First-principles data

| Crystal | Symmetry | Theory | E − E_hcp [meV/atom] |
|---|---|---|---|
| xenon (Xe) | Im-3m | PET-OMat-S+D3(BJ) (machine-learned potential) | 5.72 |
| face-centered cubic argon | - | DFT (LDA) | 0.01 |